Ni-site Sb in amorphous Ni50Ta50, mean over sites by r2SCAN (remark: this method missed its lab check; a learned potential made the glass; some hops end in hardly any well; only 2 sites gave a value; sites were chosen for an easy hop of the host's atom) => ΔQ relative to Ni self-diffusion (ΔEm − Eb, vacancy mechanism, Eb > 0 for attraction) -0.56 eV